First-principles data

Calculations on Sn2GeSi in P-4m2 (+1% biaxial strain in the (001) plane, other dimensions held) with PBE+D3(BJ) yield a total energy per atom referenced to zero strain of 2.007 meV/atom and an average of the two in-plane principal stresses (tension taken as positive) of 1.120 GPa.
With MS2, we obtain for the sodium magnesium antimonide NaMgSb in P4/nmm (-3.6% biaxial strain parallel to (001), zero out-of-plane strain) a total energy per atom referenced to zero strain of 19.78 meV/atom and an average of the two in-plane principal stresses (tension taken as positive) of -3.040 GPa.